Calculated properties

Compound & Space group & Case & Theory & Strain energy per atom [meV atom⁻¹] & Mean biaxial stress (tension positive) [GPa] \\
\hline
tetragonal CuBa$_2$Tl$_2$O$_6$ & - & biaxial ε$_∥$ = +1.5%, (100) plane & MACE-MPA-0 (machine-learned potential) & 2.962 & 1.876 \\
ordered Ge$_{0.25}$Si$_{0.75}$O$_2$ & P$\bar{4}$, #81 & ε$_{biax}$ = +1.5% in the (001) plane, all other strains zero & PW91 & 1.189 & 0.846 \\